First-principles data

When a vacant O site with chlorine introduced, located close to where amorphous Al2O3 meets the (001) face of bixbyite In2O3 (4.7 Å deep in bixbyite-phase In2O3, relative to interface 1) is calculated with r2SCAN (remark: one site in one model; not checked against measurements), the binding energy (positive if bound) relative to a free Cl atom (charge +1 before and after) is 2.82 eV, the binding energy (positive if bound) relative to a free Cl atom (Fermi level at the VBM of bixbyite In2O3) is 1.08 eV, the binding energy (positive if bound) relative to a free Cl atom (Fermi level at mid-gap of bixbyite In2O3) is 1.91 eV and the binding energy (positive if bound) relative to a free Cl atom (Fermi level at the CBM of bixbyite In2O3) is 2.74 eV.